compound, system, theory, remark, mean electron effective mass [electron masses]
hexagonal strontium nickelate, +1.5% uniaxial strain along [1-100], HISS, doubtful, 1.30